According to rev-vdW-DF2, an ordered monolayer of the amine C4H11N (R-NH2 → RNH2*, R = butyl) on bare Ir(111) (5.24 molecules per nm², 1 per cell) (remark: this kind of calculation missed its lab check) has a monolayer thickness (from the uncoated surface's top atom to the molecules', not counting H) of 7.0 Å.
At the transition-state theory on HSE06-D3(BJ)//r²SCAN+rVV10 level, the reaction O-ZrCl3* + H2O → O-ZrCl2(OH)* + HCl (co-reactant's ligand exchange; following O-H* + ZrCl4 → O-ZrCl3* + HCl; the grafted Zr is bonded to two O and one OH of the surface) on monoclinic HfO2(-111) bearing 2.3 terminal OH and 2.3 bridging OH per nm² (hydroxylated) (simulation box cross-sectional area: 1.31 nm2) (remark: r2SCAN+rVV10 missed its lab check on barriers; a higher saddle may lie on the way; the barrier may be largely the molecule's release from another site; the products lie above the transition state) shows a log10 of the rate of crossing the barrier in s⁻¹ (from the gas at 1 Torr, per free site, 400 °C) of 0.9, a log10 of the rate constant of crossing the barrier in s⁻¹ (from the adsorbed state, 100 °C) of -7.7, a log10 of the rate constant of crossing the barrier in s⁻¹ (from the adsorbed state, 200 °C) of -3.1, a log10 of the rate constant of crossing the barrier in s⁻¹ (from the adsorbed state, 300 °C) of -0.2 and a log10 of the rate constant of crossing the barrier in s⁻¹ (from the adsorbed state, 400 °C) of 1.9.